{"formula": "aluminum nitride (AlN)", "sg": "#186", "case": "ordered B-for-Al substitution (1 per 4 Al sites), wurtzite structure, neutral Al3BN4 cell of symmetry P3m1, B fills whole (0001) planes, in tension along [0001], other stresses relaxed", "xc": "r²SCAN", "lateral strain in the [2-1-10] direction at 1% elongation [%]": -0.2, "lateral strain in the [2-1-10] direction at 2.5% elongation [%]": -0.4, "lateral strain in the [2-1-10] direction at 5% elongation [%]": -0.8, "lateral strain in the [2-1-10] direction at 7.5% elongation [%]": -1.0, "lateral strain in the [2-1-10] direction at 10% elongation [%]": -1.2, "lateral strain in the [2-1-10] direction at 12.5% elongation [%]": -1.3}
{"formula": "GaAs", "sg": "F-43m", "case": "under a constant hydrostatic tension of 2 GPa, in tension along [100], other stresses relaxed, stress and strain counted from the hydrostatic state", "xc": "r²SCAN", "lateral strain in the [010] direction at 30% elongation [%]": -4.0, "lateral strain in the [010] direction at 32.5% elongation [%]": -4.2, "lateral strain in the [010] direction at 35% elongation [%]": -4.6, "lateral strain in the [010] direction at 37.5% elongation [%]": -5.5}